Simulation summary

r2SCAN+U predicts that Na2CoF4 (sodium cobalt fluoride) (Pbam) has a shortest Co–F bond length of 2.00 Å and a shortest Na–F bond length of 2.28 Å.

r2SCAN meta-GGA gives NiAgAs2 (nickel silver arsenide) (P-3m1) a shortest Ni–As bond length of 2.41 Å and a shortest Ni–Ag bond length of 2.74 Å.